With r²SCAN, we obtain for SnGe in R-3m an a-axis length of 4.336 Å, a c-axis length of 21.48 Å, a theoretical density of 5.451 g cm⁻³, an average nearest-neighbour interatomic distance of 2.627 Å and an average distance from Ge to its 4 nearest neighbors of 2.615 Å.
With MS2, we obtain for a 2D sheet of Bi2SeTe2 (two layers, turned 180°, Te over Se) (remark: doubtful) a conduction band minimum below the vacuum level of 5.30 eV.
Calculations on CdAlGaS4 in P2, No. 3 (2 + 2 superlattice) with SevenNet-0 (machine-learned potential) yield an atomic volume of 23.5 Å³/atom.
With GGA-PBE, we obtain for NbMoN2 in P-3m1, No. 164 an atomic volume of 10.5 Å³/atom.